DFT results

| crystal | symmetry | functional | result |
|---|---|---|---|
| Bi2Sr3Se6 | R-3m, no. 166 | r²SCAN+rVV10 | density 5.84 g/cm³; energy above competing phases 31 meV/atom; cohesive energy 3.93 eV/atom |
| α-SnSe | Pnma | r²SCAN+rVV10 | magnetic moment 0.00 μB per atom |